Computed values

[r²SCAN] Nd₂AlN₃ in #15, (021) face: surface energy σ = 1.55 J/m²
[r²SCAN] Be₅Se₃F₁₀ in #148, (011̄2) face: surface energy σ = 0.46 J/m²
[r²SCAN] Fe₈Ga in #164, (101̄6) face: surface energy σ = 2.45 J/m²
[r²SCAN] CaScGaO4 in Pnma, (001) surface: surface energy σ = 1.26 J/m²
[r²SCAN] KNb₁₂C₈Se₈ in #194, (0001) face: surface energy σ = 0.19 J/m²
[r²SCAN] Li₄Sc₃Zr₇Ir₈Cu₃Sn₆Sb₄ in #3, (100) face (remark: may be polar): surface energy σ = 1.68 J/m²
[r²SCAN] BaSO4 in I41/amd, (116) surface (remark: perhaps lowered by a distortion): surface energy σ = 0.49 J/m²
[r²SCAN] Al₄BiSb₃ in #121, (116) face: surface energy σ = 0.70 J/m²
[r²SCAN] MnGa in #62, (210) face: surface energy σ = 1.06 J/m²
[r²SCAN] Zr2Mn2FeAl in Cmcm, (110) surface: surface energy σ = 2.00 J/m²
[r2SCAN+U+rVV10] Cu3O4 in C2/c, (001) surface: surface energy σ = 0.46 J/m²
[r²SCAN] CsBeNbSe₄ in #82, (100) face: surface energy σ = 0.10 J/m²
[r²SCAN] Mg2CuZn3 in P4332, (111) surface: surface energy σ = 1.20 J/m²
[r²SCAN] 312 MAX phase Zr₃SnC₂, (101̄1) face: surface energy σ = 1.94 J/m²
[r2SCAN+rVV10] La₂InGe₂ in #127, (110) face: surface energy σ = 1.06 J/m²
[r²SCAN] HfZrSe₃S in #156, (0001) face: surface energy σ = 0.04 J/m²
[r2SCAN+rVV10] NaSbTe₂ in #166, (101̄4) face: surface energy σ = 0.32 J/m²
[r2SCAN+rVV10] B3 AgCl, (100) face, differently terminated (remark: may be polar): surface energy σ = 1.07 J/m²
[r²SCAN] HgZnSi₂As₄ in #82, (110) face: surface energy σ = 0.63 J/m²
[r²SCAN] TaFeGe in #216, (311) face: surface energy σ = 2.29 J/m²
[r²SCAN] NiCo₃Sn₆Te₆ in #148, (022̄1) face: surface energy σ = 0.61 J/m²
[r²SCAN] Y₃Zr₂Sn₂Ge in #63, (111) face: surface energy σ = 1.46 J/m²
[r²SCAN] TlCuMg₁₇Cd₅S₂₄ in #1, (011) face: surface energy σ = 0.61 J/m²
[r2SCAN+U] Mn₂CrSbO₆ in #14, (001) face: surface energy σ = 1.39 J/m²